| formula | case | functional | remark | mixing enthalpy ΔH_mix with respect to InGaSeTe and InGaSTe in the same 2D structure [meV per atom] |
|---|---|---|---|---|
| In3Ga3Se2STe3 | 2D sheet | PET-OMAD-S (machine-learned potential) | doubtful: the cell and its end members may not have kept one structure | -2.118 |